Computed values

| Compound | Space group | System | Theory | Remark | Work function [eV] |
|---|---|---|---|---|---|
| Ca4PdAg | P4/mcc | (101) surface, 9.5 Å film | LDA | - | 3.03 |
| (11-20) PdAuSnSb surface | P3m1 | 4.2 Å thick layer | HSE06 | - | 4.24 |
| (0001) U2N3 surface | P-3m1 | 11.3 Å thick layer | MS1 | - | 3.80 |
| (100) HfPt2Si2 surface | I4/mmm | 3.9 Å thick layer | PBEsol | - | 4.66 |
| Ti2CSb | R-3m | (11-20) surface, 8.0 Å film | HISS | - | 4.04 |
| ScPtGaAl | - | film, in (110) orientation,, with a thickness of about 12 Å, orientation given in the ordered crystal's own axes | HSE12s | - | 3.38 |
| Sr2SnSb2 | P4/mbm | (100) surface, 8.2 Å film | r²SCAN+SOC | - | 2.66 |
| VPd7 | I4/mmm | (100) surface, 7.7 Å film | HSEsol | - | 5.03 |
| TaMoS2Te2 | Pm | nanosheet, N = 3 layers | r²SCAN+rVV10 | doubtful | 4.97 |
| CoPtSe4 | C2/m | nanosheet, N = 2 layers | SG4 | - | 5.23 |
| (110) AgInSn2 surface | P4/mmm | 7.0 Å thick layer | HSE06 | doubtful | 4.25 |
| (100) ordered In0.5Al0.5Se surface | I4/mcm | 12.2 Å thick layer | r2SCAN | - | 5.26 |
| Bi2O2ClBr | - | neutral Br vacancy in a sheet, under -2% of biaxial strain in its plane, 24-atom cell | PBEsol | doubtful | 4.53 |
| (10-10) Mg5Bi surface | R32 | 6.4 Å thick layer | PBEsol | - | 3.48 |
| (101) Sr5Ca surface | P4/mmm | 13.2 Å thick layer | PBEsol | - | 2.56 |
| (100) TiCoGe2 surface | P4/nmm | 5.5 Å thick layer | HSE06 | - | 4.40 |
| (110) Hf4CoAg surface | P4/mmm | 4.5 Å thick layer | HSE06 | doubtful | 3.99 |
| La5Se4S | I4/mmm | (100) surface, 8.5 Å film | HISS | - | 2.30 |
| (100) CaPt2GeSi surface | P4/nmm | 12.7 Å thick layer | r2SCAN | - | 4.05 |
| (11-20) InGa4Bi surface | P6/mmm | 9.5 Å thick layer | HSE06 | - | 4.01 |
| MoReS3Se | P2/m | nanosheet, N = 2 layers | r2SCAN | - | 4.36 |
| (110) GaGe2Bi surface | I-42d | 8.5 Å thick layer | r²SCAN+SOC | - | 4.33 |
| (010) Ba5ZnIn2 surface | Pbam | 7.1 Å thick layer | SOGGA | - | 2.16 |
| (010) V4Ni2P3 surface | Amm2 | 5.2 Å thick layer | r2SCAN | doubtful | 4.01 |